DFT results

When an In atom (bonded to 5 O; 3.97 Å from the defect) at an O vacancy (charge +2; the missing O was bonded to 1 In, 1 Ga and 1 Zn; nearest metals Ga at 2.2 Å, In at 2.3 Å, Zn at 2.3 Å, Zn at 2.7 Å and Zn at 3.2 Å) in amorphous InGaZnO4 cooled from the melt at 3 K/ps is calculated with LAK on r2SCAN geometries (remark: such values missed their lab check, which had only other elements; a learned potential made the glass), the ¹¹⁵In quadrupolar coupling constant C_Q is -155 MHz.